Simulation summary

r2SCAN+rVV10 gives Cu substituting for Co (site 8 of 8) in Ir3Rh5Co8 [P3m1] (4.17% Cu) a mean density of states in a window of roughly ±0.4 eV centred on EF of 0.957 states/eV per atom, a degree of spin polarisation around EF of -28.22 %, a cell spin magnetic moment of 50.3 μB and a largest on-site spin moment of 2.132 μB.
BLYP predicts that Ca2Ir3Si [R-3m] has a mean density of states in a window of roughly ±0.4 eV centred on EF of 0.620 states/eV per atom.
LDA gives zirconium incorporated on the calcium sublattice (ZrCa) in ZnRuCa [C2/m, No. 12] (1 of 12 replaced) a mean density of states in a window of roughly ±0.4 eV centred on EF of 0.684 states/eV per atom.
r2SCAN predicts that a neutral Sc vacancy in Y5ScAl4 [P4/mmm] (40-atom cell) has a mean density of states in a window of roughly ±0.4 eV centred on EF of 0.667 states/eV per atom.